Simulation summary

Crystal & Case & Method & Remark & ICOHP_avg(H–Ag) for fcc-hollow H adatoms each bound to 3 Ag [eV] & Average H-Ag bond order (ICOBI) for added H at an fcc hollow site bonded to 3 Ag \\
\hline
initially bare Ag(111), after adsorbing 4.6 H per nm² & 0.86 nm² cell & r2SCAN+rVV10 & from a provisional projection & -1.22 & 0.18 \\